SrScAgSeTe2 in #63 by r2SCAN+D3(BJ)-ATM => volume 27.0 Å³/atom